Calculated properties

In the lab, HfRh (phase not stated) shows a formation enthalpy of -191.6 kJ/mol (calorimeter at 1400 K, high-temperature mixing calorimetry). Calculations on HfRh (space group Pnma) with DFT-r2SCAN yield a formation energy from the elements of -0.92 eV/atom.
Calculations on CaNiTi2O6 (space group C2/c) with r²SCAN+U yield a formation energy from the elements of -2.91 eV/atom.